DFT results

r²SCAN+D3(BJ) predicts that a 2D sheet of ordered W₀.₅Mo₀.₅Te₂ in Pmn2₁ (2 layers) has an average nearest-neighbor distance ⟨d_NN⟩ of 2.738 Å, a thickness d from the bottommost to the topmost atom of 11.26 Å and an average layer spacing d_avg of 7.133 Å.